Calculated properties

Q: What does DFT-r2SCAN give for a (11-20)-oriented surface of NbAu2 (P6/mmm) (d_slab = 6.9 Å)?
A: The specific surface energy is 1.87 J/m^2.

Q: What does DFT-r2SCAN give for a (110)-oriented surface of HfTi4MoN6 (C2/m) (d_slab = 8.6 Å)?
A: The specific surface energy is 2.21 J/m^2.

Task: estimate the DFT-r2SCAN result for a (100)-oriented surface of HfAuAg (P4/nmm) (d_slab = 8.6 Å).
Answer: specific surface energy 1.69 J/m^2

Task: estimate the DFT-PBEsol result for a (110)-oriented surface of CoNiZnGe (F-43m) (d_slab = 4.0 Å).
Answer: specific surface energy 1.38 J/m^2

Q: What does DFT-r2SCAN give for a (001)-oriented surface of BaInAs (Pnma) (d_slab = 9.5 Å)?
A: The specific surface energy is 0.52 J/m^2.

Q: What does DFT-r2SCAN give for the (10-10) surface of GdPdSb (P63mc) (3.9 Å film)?
A: The specific surface energy is 1.22 J/m^2.

Task: estimate the DFT-HSE06 result for the (11-20) surface of LaPdCuGa (R3m) (6.5 Å film) (remark: doubtful: it includes the strain energy of another functional's geometry).
Answer: specific surface energy 1.09 J/m^2

Task: estimate the r2SCAN+rVV10 result for a (001)-oriented surface of ScNi8P2 (C2/m) (d_slab = 20.2 Å).
Answer: specific surface energy 2.38 J/m^2